Computed values

NiAs-type BaO (P63/mmc), (10-10)-oriented surface, slab thickness = 16.2 Å | HSE06 | computed lowest direct band-gap energy E_dir 1.749 eV [lab value: bulk BaO (NaCl type, Fm-3m): smallest direct gap = 3.98 eV (single crystal, 2 K, direct gap at X point)]
rhombohedral LuH2Br (R-3m) | HSE06+D3 | computed lowest direct band-gap energy E_dir 2.793 eV